Computed values

α-Si3N4, vanadium-on-Si substitution, at the 6c position, 4 × N at ⟨d⟩ = 1.74 Å
functional: HSE06 hybrid DFT
shortest V–N separation, defect charge -2: 1.95 Å
displacement of V from the lattice site in charge state -2: 0.25 Å